Crystal & Case & Functional & Remark & two-body interaction energy at 2 Å separation [eV] & two-body interaction energy at 2.2 Å separation [eV] & two-body interaction energy at 2.4 Å separation [eV] \\
\hline
single gas-phase pair of neutral Mo and Bi atoms & lowest electronic state found, relative to the separate atoms & scalar-relativistic CCSD(T) & not checked against measurements; lacks spin-orbit coupling, which matters here & 3.181 & -0.149 & -1.338 \\